Calculated properties

According to r2SCAN+rVV10, adsorbed CF3I on bare Cu(111) (coverage 1.14 per nm², intact) has a shortest bond from adsorbate I to surface Cu of 2.67 Å, a largest change in I-C bond length on adsorption of 0.163 Å and a largest change in C-F bond length on adsorption of -0.002 Å.